- MgIr2 (P63/mmc), r2SCAN structure: LAK v_F (Fermi-surface average) 4.55 ×10⁵ m/s
- tantalum monoboride (Cmcm), r2SCAN structure, axes c < a < b: r2SCAN + SOC v_F (Fermi-surface average) 7.14 ×10⁵ m/s
- Y3NiAl3Ge2 (P-62m), r2SCAN structure: LAK v_F (Fermi-surface average) 4.73 ×10⁵ m/s
- molybdenum nickel boride (Immm), r2SCAN structure, axes a < b < c: LAK v_F (Fermi-surface average) 4.01 ×10⁵ m/s
- ZrGa (I41/amd), r2SCAN structure: LAK v_F (Fermi-surface average) 4.39 ×10⁵ m/s
- ReSi (P213), r2SCAN structure: HSE06 v_F (Fermi-surface average) 4.41 ×10⁵ m/s
- CaNi2P2 (I4/mmm), r2SCAN structure: HSE06 v_F (Fermi-surface average) 7.26 ×10⁵ m/s
- Ni2ZnGe (Fm-3m), r2SCAN structure: r2SCAN + SOC v_F (Fermi-surface average) 7.06 ×10⁵ m/s
- NiPdAs (P-62m), r2SCAN structure: r2SCAN + SOC v_F (Fermi-surface average) 4.11 ×10⁵ m/s
- Ta5Sb4 (I4/m), r2SCAN structure: r2SCAN v_F (Fermi-surface average) 4.33 ×10⁵ m/s
- Zr4Al3 (P6/mmm), r2SCAN structure: r2SCAN v_F (Fermi-surface average) 5.45 ×10⁵ m/s
- blue gold (AuIn2), r2SCAN structure: r2SCAN + SOC v_F (Fermi-surface average) 12.2 ×10⁵ m/s
- Na3B20 (Cmmm), r2SCAN structure, axes c < a < b: PBEsol v_F (Fermi-surface average) 6.42 ×10⁵ m/s
- ZrNiAl-type YPdAl, r2SCAN structure: PBEsol v_F (Fermi-surface average) 4.38 ×10⁵ m/s
- Y3Ir (Pnma), r2SCAN structure, axes c < a < b: r2SCAN + SOC v_F (Fermi-surface average) 1.33 ×10⁵ m/s
- hexagonal vanadium diboride, r2SCAN structure: LAK v_F (Fermi-surface average) 5.73 ×10⁵ m/s
- La3Tl5 (Cmcm), r2SCAN structure, axes b < a < c: LAK v_F (Fermi-surface average) 3.59 ×10⁵ m/s
- LaRuSi3 (I4mm), r2SCAN structure: HSE06 v_F (Fermi-surface average) 7.26 ×10⁵ m/s
- Ni2In3 (P-3m1), r2SCAN structure: PBEsol v_F (Fermi-surface average) 7.59 ×10⁵ m/s
- Mo2IrB2 (Pnnm), r2SCAN structure, axes c < a < b: PBEsol v_F (Fermi-surface average) 3.36 ×10⁵ m/s
- Hf5Pd9P7 (Amm2), r2SCAN structure, axes a < c < b: r2SCAN + SOC v_F (Fermi-surface average) 2.48 ×10⁵ m/s
- MgOs3B4 (Cmcm), r2SCAN structure, axes a < c < b: LAK v_F (Fermi-surface average) 4.50 ×10⁵ m/s
- Y6Pt13Ga4 (Im-3m), r2SCAN structure: r2SCAN + SOC v_F (Fermi-surface average) 4.03 ×10⁵ m/s
- LiYGa4 (P-6m2), r2SCAN structure: PBEsol v_F (Fermi-surface average) 6.33 ×10⁵ m/s